Task: estimate the r2SCAN+rVV10 result for CrMn2SbS6 (C2/c, #15) (remark: the magnetic order is undecided).
Answer: net spin moment 0.70 μ_B/atom

Task: estimate the DFT-r2SCAN result for NiPd6In (Fm-3m).
Answer: net spin moment 0.00 μ_B/atom

Q: What does r2SCAN+rVV10 give for Mo2Sb2Te (P-4c2, #116)?
A: The net spin moment is 0.00 μ_B/atom.

Task: estimate the DFT-r2SCAN result for GaZnCo (Pmmm, #47).
Answer: net spin moment 0.00 μ_B/atom